Calculated properties

## Rb₂Mn₂Co₂H₁₃ (rubidium manganese cobalt hydride) (Cm, No. 8)
r²SCAN results
enthalpy of formation: -0.10 eV per atom

## diphosphorus trisulfide (I2₁3, No. 199), no spin
r²SCAN results
enthalpy of formation: -0.10 eV per atom
expt.: P2S3 (phase not stated): formation enthalpy = -19.2 kcal/mol (relative to white phosphorus)

## Ca₇N (calcium nitride) (P-3m1, No. 164)
r2SCAN+rVV10 results
net spin moment: 0.00 μB per atom

## Ta3O4 (P-31m)
r²SCAN results
D_calc: 11.35 g/cm^3
energy relative to competing phases: 207 meV per atom
cohesion energy: 7.28 eV per atom

## Cs₄Mn₃V₄O₁₅ (cesium manganese vanadium oxide) (R3, No. 146)
r2SCAN+U results
remark: the magnetic order is undecided
maximum local moment m_max: 4.18 μB
magnetic polarization J: 0.11 T
energy gain of the FM state over the most stable alternative spin configuration: -1 meV per magnetic atom

## MnSnF₆ (manganese tin fluoride) (Fm-3m, No. 225)
r2SCAN+U results
D_calc: 3.54 g/cm^3
energy relative to competing phases: 11 meV per atom
expt.: MnSnF6 (LiSbF6 type, R-3): density = 3.99 g/cm³ (from X-ray cell)

## NiMn₂FeO₆ (nickel manganese iron oxide) (R3, No. 146)
r²SCAN results
D_calc: 5.53 g/cm^3
energy relative to competing phases: 19 meV per atom
cohesion energy: 5.08 eV per atom

## Ba2La2Co4O11 (P4/mmm)
r²SCAN results
mean atomic volume: 12.6 Å³ per atom

## GeH₂Cl₂ (Cmc2₁, No. 36)
r2SCAN+D4 results
mean atomic volume: 22.1 Å³ per atom

## Al₂VBO₆ (Pnma, No. 62)
r2SCAN+U results
mean atomic volume: 8.7 Å³ per atom

## BaSiAs₂ (I-42d, No. 122)
r2SCAN+rVV10 results
net spin moment: 0.00 μB per atom

## Th2O2NH (P-4m2)
HSE06 results
theoretical band-gap energy: 3.88 eV